Simulation summary

1. gaseous Ti(SiH3)(OMe)3, name: trimethoxo(silyl)titanium: binary-encounter-Bethe (BEB) theory on G0W0 levels//ωB97X-D3(BJ) (remark: not checked against measurements) electron-impact ionization rate constant (Maxwellian EEDF, Te = 2 eV) 6.7e-16 m³/s, electron-impact ionization rate constant (Maxwellian EEDF, Te = 3 eV) 5.1e-15 m³/s, electron-impact ionization rate constant (Maxwellian EEDF, Te = 5 eV) 3.2e-14 m³/s, electron-impact ionization rate constant (Maxwellian EEDF, Te = 10 eV) 1.6e-13 m³/s
2. amorphous Ga-Zn-O with Ga:Zn = 1:2, O atom (bonded to 1 Ga and 2 Zn; 2.87 Å from the defect) at interstitial H (charge -1; as H on metal; nearest metals Zn at 1.7 Å, Ga at 1.8 Å, Ga at 2.7 Å, Zn at 2.8 Å and Zn at 3.0 Å): r2SCAN meta-GGA (remark: not checked against measurements; a learned potential made the glass; usually not the lowest form at this charge; includes a lasting rearrangement of the glass; without the cell's charged background, about 0.2 eV higher per unit of positive charge; with the core hole its sign may differ) initial-state O 1s core-level binding energy shift relative to the O average in the defect-free film 0.06 eV, initial-state chemical shift of the O 1s XPS binding energy from the same atom's defect-free value -0.17 eV
3. *Rh(C2H4) → *Rh + *C2H4 on Rh(100): r²SCAN+rVV10//rev-vdW-DF2 (remark: this method puts whole depositions too far uphill) reaction energy at infinite separation of the adsorbed species 0.07 eV
4. AlN(0001) with a 3:4 ratio of adsorbed F to top-layer Al, F atom (bonded to W, and to Al of the surface; one of 2 alike) of intact adsorbed WF6, adsorbate coverage of 1.00 per nm²: r²SCAN ΔSCF on r²SCAN+rVV10 geometries (remark: its lab check passed, but had no case like this; the slab has an unscreened polarization field; the slab's own field lowers the top's lines by roughly 0.55 eV against the substrate's; a bond of the surface opens) EB(F 1s) (adsorbate-free surface E_vac = 0, calibrated to one experimental line) 693.36 eV
5. α-quartz silica (P3221, no. 154), Li-Sn pair (Li(i)–Sn(Si)), charge 0, spin 1/2, about C1 symmetry, nucleus: Sn with 4 O at 1.96 to 2.11 Å, part of the defect and with the most spin: PBEsol on HSE06 geometries (remark: the isotropic part lacks core polarization) Fermi contact term of the ¹¹⁹Sn hyperfine interaction -14770 MHz, axial component b of the tin-119 hyperfine tensor (A∥ = A_iso + 2b) -169 MHz
6. non-polar orthorhombic (Pbcn) Hf0.5Zr0.5O2 with S on 6.25% of the anion sites, cell and ions relaxed to zero stress, single Hf16Zr16O60S4 SQS cell: r²SCAN+rVV10 Q_Bader(Hf), mean 2.71 e, Q_Bader(Zr), mean 2.66 e, Q_Bader(O), mean -1.35 e, Q_Bader(S), mean -1.20 e
7. monoclinic HfO2(010) between Pt(111) electrodes, Hf atom (bonded to 6 O at 2.01 to 2.23 Å and 1 Pt at 3.43 Å; 2.2 Å from the defect's centre; 2.6 Å into the monoclinic HfO2(010) from the electrode's outer plane) at an O vacancy (4.1 Å into the monoclinic HfO2(010) from the electrode's outer plane) in a stack: r²SCAN ΔSCF (remark: atoms' shifts narrowly missed their lab check; one small model of the interface; atoms move off their sites; the defect has rebonded away from its first site; the oxide's binding energies are probably too high) shift in Hf 4f core-electron binding energy (CEBE) on going from HfF4 gas (vacuum-level zero) to the solid (Fermi-level zero) -9.10 eV
8. WC (tungsten carbide) (P-6m2, no. 187), free-standing (11-20) slab, 3.06 nm thick,, 21-monolayer film, J ∥ [0001], 300 K: PBEsol on rescaled r²SCAN geometries (remark: not checked against measurements; functionals differ widely on its moments) ballistic conductance per unit width at E − EF = -0.2 eV 12.3 G₀/nm, ballistic conductance per unit width at E − EF = -0.1 eV 11.9 G₀/nm, ballistic conductance per unit width at E − EF = +0.1 eV 14.3 G₀/nm, ballistic conductance per unit width at E − EF = +0.2 eV 13.6 G₀/nm